Computed values

crystal  symmetry  functional  states at the Fermi level [per eV per atom]
ZnAgY  C2/m  r²SCAN  0.65
Co5Zr4Mg  P4/mmm  r²SCAN  0.52
Ir2FeTa  P4/mmm  r²SCAN  0.38
Zn2Cu6Pd  Immm  r²SCAN  0.31
Sn2FeCa2  C2/m  r²SCAN  0.23
HgLi4  I4/m  r²SCAN  0.37
Ni3CoCr  P2_1/m  r²SCAN  0.95
Ta2V3C4  C2/m  r²SCAN  0.41
InTiCo2  Fm-3m  r²SCAN  0.29
AgCoTi2  P4/mmm  r²SCAN  0.81
Cs2MgU2Se6  C2/m  r2SCAN+rVV10  0.23
LuPdGe  Imm2  r²SCAN  0.33
YLa5N5  C2/m  r²SCAN  0.32
InCuRhCa2  Imm2  r²SCAN  0.55
ScSi  Cmcm  r²SCAN  0.49
Y3Fe7Cu2  R-3m  r²SCAN  0.72
AlFe3  Pm-3n  r²SCAN  0.50
Hf3Pd2Si3  Cmcm  r²SCAN  0.34
NiLaGe  I4_1md  r²SCAN  0.75
Sn2KI6  C2/m  r2SCAN+rVV10  0.13
Ag3RuSc2  P4/mmm  r²SCAN  0.34
La6SiAs2Se3  C2/m  r2SCAN+rVV10  0.33
MnMg14Sb  P-6m2  r²SCAN  0.40
InSr4Ge3  Pmm2  r²SCAN  0.23